Computed values

DFT (r2SCAN) predicts that Al on Ga's site next to a vacancy of Ga in wurtzite GaN [P63mc] (charge -1, C1 symmetry, local vibrational mode: the 5th highest of 5, in a phonon gap) has a fraction of the mode's kinetic energy localized on the defect's Al atom of 0.34, a normalized kinetic energy distribution (KED) weight of the N atom contributing most to the mode out of 3 nearby of 0.11, a normalized kinetic energy distribution (KED) weight of the N atom contributing 2nd most to the mode out of 3 nearby of 0.07, a fraction of the mode's kinetic energy on a nearby N atom (3rd largest contribution among 3 such atoms) of 0.06, a mode kinetic energy fraction on N at 1.91 Å from the defect Al atom (higher value of 2 such neighbors) of 0.03 and a kinetic energy distribution (KED) fraction for one gallium atom in the vicinity of the defect of 0.03.